First-principles data

Co (Fm-3m, no. 225), free-standing (111) slab, 1.8 nm thick,, thickness 9 ML, temperature 300 K, current direction [10-1], resolved by atomic-sphere weights by GGA-PBEsol (remark: a lower magnetic state may have been missed) → ballistic conductance projected onto layer 1 from the top, normalized to the total 11.1 %, ballistic conductance projected onto layer 2 from the top, normalized to the total 9.1 %, ballistic conductance projected onto layer 3 from the top, normalized to the total 12.6 %, ballistic conductance projected onto layer 4 from the top, normalized to the total 10.8 %, ballistic conductance projected onto layer 5 from the top, normalized to the total 12.7 %
MoSi2 (I4/mmm, no. 139), free-standing (001) slab, 0.78 nm thick,, 6-atomic-layer slab, Si-terminated on both sides, unrelaxed spacing of 1.29 Å to the subsurface Mo layer, T = 300 K, transport along [010], projected onto atomic spheres by r²SCAN (remark: very sensitive to the Fermi level) → fraction of the ballistic conductance carried by layer 1 from the top (Si) 11.9 %, fraction of the ballistic conductance carried by layer 2 from the top (Mo) 37.0 %, fraction of the ballistic conductance carried by layer 3 from the top (Si) 1.1 %
Al3Sc (Pm-3m), free-standing 0.95 nm diameter [110] nanowire, 24 atoms per repeat, as Al18Sc6, 300 K, current along the wire, by projection on atomic spheres by r²SCAN → fraction of the ballistic conductance carried by undercoordinated atoms 83.0 %
TaP (I4_1md, no. 109), free-standing (001) slab, 2.28 nm thick,, thickness 16 atomic layers, Ta-terminated upper face and a different lower face, T = 300 K, current flow along the less resistive in-plane <100> axis, decomposed by projection onto atom-centered spheres by r²SCAN (remark: magnetic here, unlike the bulk, perhaps spuriously; functionals differ widely on its moments) → fraction of the ballistic conductance carried by layer 1 from the top (Ta) 29.7 %, fraction of the ballistic conductance carried by layer 2 from the top (P) 1.2 %, fraction of the ballistic conductance carried by layer 3 from the top (Ta) 13.1 %, fraction of the ballistic conductance carried by layer 4 from the top (P) 0.9 %, fraction of the ballistic conductance carried by layer 5 from the top (Ta) 8.4 %, fraction of the ballistic conductance carried by layer 6 from the top (P) 0.6 %
AlRu (Pm-3m, no. 221), free-standing (110) slab, 2.95 nm thick,, 14 layers of atoms, upper face decorated with ordered fluorine adatoms (7.9 nm⁻²), J ∥ [001], T = 300 K, decomposed by projected weight in spheres around the atoms by r²SCAN (remark: magnetic here, unlike the bulk, perhaps spuriously; functionals differ widely on its moments) → ballistic conductance projected onto the F adsorbate, normalized to the total 0.2 %, fraction of the ballistic conductance carried by layer 1 from the top (Al/Ru) 6.8 %, fraction of the ballistic conductance carried by layer 2 from the top (Al/Ru) 7.2 %, fraction of the ballistic conductance carried by layer 3 from the top (Al/Ru) 6.1 %, fraction of the ballistic conductance carried by layer 4 from the top (Al/Ru) 7.5 %, fraction of the ballistic conductance carried by layer 5 from the top (Al/Ru) 7.3 %
Rh (Fm-3m, no. 225), unsupported Ø 0.64 nm nanowire with [100] axial orientation, made, 9 atoms per unit cell, T = 300 K, transport along the wire axis, projected onto atomic spheres by r²SCAN (remark: magnetic here, unlike the bulk, perhaps spuriously; functionals differ widely on its moments) → fraction of the ballistic conductance carried by undercoordinated atoms 90.0 %
AlNi (Pm-3m, no. 221), unsupported Ø 0.94 nm nanowire with [110] axial orientation, made, wire stoichiometry Al12Ni12, 24-atom 1D unit cell, axial current, 300 K, resolved by projection on spheres around the atoms by r²SCAN → fraction of the ballistic conductance carried by undercoordinated atoms 86.0 %
CoSi2 (Fm-3m), free-standing 0.71 nm thick (100) film, 5 atomic layers, both faces Si-terminated, with 7.1 F atoms/nm² adsorbed in an ordered layer on the top face, 300 K, current along [011], by projection on atomic spheres by r²SCAN → ballistic conductance projected onto the F adsorbate, normalized to the total 0.7 %, fraction of the ballistic conductance carried by layer 1 from the top (Si) 11.4 %, fraction of the ballistic conductance carried by layer 2 from the top (Co) 30.1 %, fraction of the ballistic conductance carried by layer 3 from the top (Si) 6.0 %, fraction of the ballistic conductance carried by layer 4 from the top (Co) 33.8 %, fraction of the ballistic conductance carried by layer 5 from the top (Si) 18.0 %
NiSi2 (Fm-3m, no. 225), free-standing (111) slab, 1.24 nm thick,, 12-atomic-layer slab, Si-terminated on both sides, unrelaxed spacing of 0.78 Å to the subsurface Ni layer, ordered F adlayer (8 atoms/nm²) on the top surface, T = 300 K, transport along [10-1], projected onto atomic spheres by r²SCAN → ballistic conductance projected onto the F adsorbate, normalized to the total 1.5 %, fraction of the ballistic conductance carried by layer 1 from the top (Si) 4.1 %, fraction of the ballistic conductance carried by layer 2 from the top (Ni) 14.8 %, fraction of the ballistic conductance carried by layer 3 from the top (Si) 3.6 %, fraction of the ballistic conductance carried by layer 4 from the top (Si) 3.9 %, fraction of the ballistic conductance carried by layer 5 from the top (Ni) 14.0 %
Mo (Im-3m, no. 229), free-standing (100) slab, 3 nm thick,, thickness 19 ML, temperature 300 K, current direction [001], resolved by atomic-sphere weights by r²SCAN → ballistic conductance projected onto layer 7 from the top, normalized to the total 4.7 %, ballistic conductance projected onto layer 8 from the top, normalized to the total 4.1 %, ballistic conductance projected onto layer 9 from the top, normalized to the total 4.8 %, ballistic conductance projected onto layer 10 from the top, normalized to the total 4.0 %
Al (Fm-3m, no. 225), free-standing (100) slab, 0.8 nm thick,, thickness 4 ML, temperature 300 K, current direction [011], resolved by atomic-sphere weights by r²SCAN → ballistic conductance projected onto layer 1 from the top, normalized to the total 27.4 %, ballistic conductance projected onto layer 2 from the top, normalized to the total 22.6 %
TiSi2 (Fddd), free-standing 1.24 nm thick (010) film, with a the shortest axis and c the longest, 18 atomic layers, both faces Si-terminated and cut 0.72 Å above the next Ti layer, 300 K, current along [100], by projection on atomic spheres by r²SCAN → fraction of the ballistic conductance carried by layer 13 from the top (Si) 1.2 %, fraction of the ballistic conductance carried by layer 14 from the top (Ti) 12.0 %, fraction of the ballistic conductance carried by layer 15 from the top (Si) 1.3 %, fraction of the ballistic conductance carried by layer 16 from the top (Si) 1.7 %, fraction of the ballistic conductance carried by layer 17 from the top (Ti) 16.3 %, fraction of the ballistic conductance carried by layer 18 from the top (Si) 2.4 %
WSi2 (I4/mmm, no. 139), free-standing (001) slab, 0.39 nm thick,, 3-atomic-layer slab, Si-terminated on both sides, unrelaxed spacing of 1.29 Å to the subsurface W layer, T = 300 K, transport along [010], projected onto atomic spheres by r²SCAN (remark: a lower magnetic state may have been missed) → fraction of the ballistic conductance carried by layer 1 from the top (Si) 15.1 %, fraction of the ballistic conductance carried by layer 2 from the top (W) 69.8 %
IrAl (Pm-3m), free-standing 0.64 nm thick (110) film, 3 atomic layers, with 7.9 O atoms/nm² adsorbed in an ordered layer on the top face, 300 K, current along [001], by projection on atomic spheres by r²SCAN → ballistic conductance projected onto the O adsorbate, normalized to the total 5.4 %, fraction of the ballistic conductance carried by layer 1 from the top (Al/Ir) 33.4 %, fraction of the ballistic conductance carried by layer 2 from the top (Al/Ir) 29.4 %, fraction of the ballistic conductance carried by layer 3 from the top (Al/Ir) 31.8 %
CoSi (P2_13, no. 198), free-standing (100) slab, 1.75 nm thick,, 32 atomic layers, both surfaces Co/Si-terminated and cut 0.87 Å above the next Co/Si plane, T = 300 K, transport along the higher-conductivity in-plane <100> direction, projected onto atomic spheres by r²SCAN (remark: magnetic here, unlike the bulk, perhaps spuriously; functionals differ widely on its moments) → fraction of the ballistic conductance carried by layer 19 from the top (Si) 0.2 %, fraction of the ballistic conductance carried by layer 20 from the top (Co) 3.1 %, fraction of the ballistic conductance carried by layer 21 from the top (Co) 5.3 %, fraction of the ballistic conductance carried by layer 22 from the top (Si) 0.3 %, fraction of the ballistic conductance carried by layer 23 from the top (Si) 0.4 %, fraction of the ballistic conductance carried by layer 24 from the top (Co) 7.1 %
Au (Fm-3m, no. 225), free-standing (100) slab, 3.1 nm thick,, thickness 15 ML, temperature 300 K, current direction [011], resolved by atomic-sphere weights by r²SCAN → ballistic conductance projected onto layer 7 from the top, normalized to the total 6.8 %, ballistic conductance projected onto layer 8 from the top, normalized to the total 6.8 %